Simulation summary

amorphous InGaZnO4 of low density (5.24 g/cm³), In atom (bonded to 5 O; 3.41 Å from the defect) at interstitial H (charge -1; as H on metal; nearest metals Ga at 1.6 Å, In at 2.7 Å, Ga at 2.7 Å, Ga at 2.9 Å and Zn at 2.9 Å); DFT (r2SCAN) (remark: such values missed their lab check, which had only other elements; a learned potential made the glass; usually not the lowest form at this charge); quadrupole coupling C_Q of ¹¹⁵In: 243 MHz; field-gradient asymmetry η: 0.80
α-quartz SiO2 (P3221), B on Si's site next to Ge on Si's site, charge +1, spin 1, about C1 symmetry, nucleus: B with 4 O at 1.41 to 1.46 Å, part of the defect, 1.46 Å from the atom with the most spin; hybrid DFT (HSE06) (remark: HSE06, which gave the structure, may spread the hole too far; in a test radical the isotropic part was over 25% off the all-electron value); isotropic ¹¹B hyperfine coupling a: -18.5 MHz; axial ¹¹B hyperfine coupling b (A∥ = a + 2b): 1.17 MHz